First-principles data

Cr5Ir (P4/mmm), neutral iridium monovacancy, Cr-rich case, periodic cell with 24 atoms by SCAN+rVV10 (remark: doubtful: it includes the strain energy of another functional's geometry) => formation enthalpy 1.90 eV
BaAl2S4 (I422), (100) surface, 11.5 Å film by HSEsol+SOC => calculated Eg^dir 4.377 eV; vs observed: bulk BaAl2S4 (cubic, Pa-3): band gap = 4.1 eV
r-TiAl2, bismuth on the titanium site, 1/8 substitution by DFT-LDA => density of states within about 0.4 eV of the Fermi energy 0.544 states/eV per atom
Y4AgZn (P4/mmm) by DFT (PBEsol) => V/N 25.5 A^3/atom
Bi2CuO4 (I4/mmm), (100) face, 7.8-Å-thick slab by r2SCAN meta-GGA => surface energy per unit area 0.67 J/m^2
Ti2Ru2NiAl (P3m1), neutral aluminum-on-titanium antisite defect (next to 3 Al, 3 Ni, 5 Ru and 3 Ti), 36-atom host supercell, chemical potentials taken from the elemental phases by DFT (PBEsol) => formation enthalpy -0.37 eV
Sc2Zr3Zn2 (R3m), neutral zirconium-on-scandium antisite defect (6-fold site), 28-atom simulation cell by DFT (PBEsol) => density of states within about 0.4 eV of the Fermi energy 0.786 states/eV per atom
Ir2PdGa3 (P4/mmm), (110) face, 8.2-Å-thick slab by v2-sregTM => E_vac − EF 4.94 eV
Zr2AuC (Cmcm), (100) face, 4.9-Å-thick slab by HISS => E_vac − EF 3.50 eV
AgFeI4 (I-4), selenium on the iodine site, Se doping level: 25% by PBEsol+SOC (remark: not the ground state) => calculated HOMO-LUMO energy gap ΔEHL 0.000 eV
Mg5Ag4Cu (P4/mmm) by r2SCAN meta-GGA => V/N 17.4 A^3/atom
černýite (Cu2CdSnS4), thallium on the cadmium site, 1/4 substitution by DFT-LDA => calculated HOMO-LUMO energy gap ΔEHL 0.000 eV